Simulation summary

GFN1-xTB (tight binding) gives B8N7P in Pm (-0.8% uniaxial strain along [010]) a computed E$_{g}$^dir of 4.005 eV.
GW (G0W0 from PBE) gives tetragonal HfO$_{2}$ (under uniaxial strain of -1% in the [001] direction) a computed E$_{g}$^dir of 6.298 eV. Experiment gives unstrained HfO2 (phase not stated) a smallest direct gap of 5.9 eV.